DFT results

Ge2Sb2Se5 (space group R3m, No. 160) by r2SCAN+rVV10 -> K0 35 GPa
Y4RuCo (space group I422) by PET-OMat-S (machine-learned potential) -> wavenumber of the lowest-lying optical phonon at the Brillouin zone centre (negative if imaginary) 55.82 1/cm
ordered Nb0.5Ta0.5B (space group Pmc21, No. 26) by DFT-r2SCAN -> calculated density 10.82 g/cc, average nearest-neighbor distance ⟨dNN⟩ 2.144 angstrom, unit cell dimension a 3.168 angstrom, b-axis lattice constant 4.672 angstrom, c lattice constant 6.129 angstrom, average distance from the Ta site to its 7 nearest neighbors 2.429 angstrom
IrFeSi8 (space group Cmmm, No. 65) by DFT-HSE06 -> calculated band-gap energy 0.00 eV
Hg2SnSiAs4 (space group I-4) by SevenNet-0 (machine-learned potential) (remark: without LO-TO splitting) -> top zone-centre optical mode 308 1/cm
ordered Ti1.5Zr1.5Au (space group R32, No. 155) by DFT-r2SCAN -> volume per atom 18.7 Å³ per atom
Al3GdLa2Te6 (space group P1, No. 1) by DFT-HSE06 -> highest spin moment of any atom 6.911 Bohr magnetons
PbPdF6 (space group R-3m, No. 166) by GLLB-SC -> calculated band-gap energy 2.56 eV